hexagonal DyMgIn (P-62m, hexagonal), (10-10) facet by r2SCAN -> γ_surf 1.21 J m-2
NaRhPb2 (Cmcm), (041) surface by r2SCAN -> γ_surf 0.52 J m-2
alpha-manganese tetrafluoride, (0 0 1) facet by r²SCAN+U -> γ_surf 0.25 J m-2
triclinic TiV5 (P-1, triclinic), (-1 1 1) facet by PBEsol -> γ_surf 2.55 J m-2
BiInO2 (P63/mmc), (20-21) surface by r²SCAN+rVV10 -> γ_surf 1.02 J m-2
orthorhombic Ba(OCN)I (Pnma, orthorhombic), (1 0 1) facet by r2SCAN -> γ_surf 0.31 J m-2
rock-salt HfC (Fm-3m), (100) surface by r2SCAN -> γ_surf 1.86 J m-2 [experiment: HfC (phase not stated): mean surface energy = 1.825 J/m² (1773 K, multiphase equilibrium)]
cubic Cs4KHg3F12 (Im-3m, cubic), (2 1 0) facet by r2SCAN -> γ_surf 0.36 J m-2
rhombohedral Ti6GeN (R-3m, rhombohedral), (01-12) facet by r2SCAN -> γ_surf 2.20 J m-2
SrIr2GaSi (P4/nmm), (113) surface by r2SCAN -> γ_surf 1.41 J m-2
orthorhombic ThNi2 (Cmmm, orthorhombic), (0 2 1) facet, spin-unpolarized by r2SCAN -> γ_surf 1.30 J m-2
tetragonal TbPtIn5 (P4/mmm, tetragonal), (0 0 1) facet by r2SCAN -> γ_surf 0.85 J m-2
tetragonal LaAgNb2O7 (I-4m2, tetragonal), (0 0 1) facet by r2SCAN (remark: may be polar) -> γ_surf 1.09 J m-2
trigonal TiVGeC (P-3m1, trigonal), (10-10) facet by r2SCAN -> γ_surf 1.81 J m-2
CaFe4B4 (P42/n), (210) surface by r2SCAN -> γ_surf 2.12 J m-2
C6N4 (P21/c), (110) surface by r²SCAN+D4 -> γ_surf 0.16 J m-2
BaCaNI (R-3m), (01-18) surface by r²SCAN+rVV10 -> γ_surf 0.39 J m-2
cubic Mn6Ni16P7 (Fm-3m, cubic), (1 0 0) facet by r2SCAN -> γ_surf 1.96 J m-2
rhombohedral MnIr2Ga4 (R-3m, rhombohedral), (11-20) facet by r2SCAN -> γ_surf 1.37 J m-2
tetragonal HfMoN (P4/nmm, tetragonal), (0 0 1) facet by r2SCAN -> γ_surf 1.57 J m-2
tetragonal Ti2CrRh (P4/mmm, tetragonal), (1 0 2) facet by r2SCAN -> γ_surf 2.30 J m-2
Y2Fe5Ni3B2 (P6mm), (10-11) surface by r2SCAN -> γ_surf 2.22 J m-2
hexagonal SrP (P-62m, hexagonal), (10-10) facet by r2SCAN -> γ_surf 0.97 J m-2
rhombohedral BiGeTe3 (R-3, rhombohedral), (0001) facet by r²SCAN+rVV10 -> γ_surf 0.14 J m-2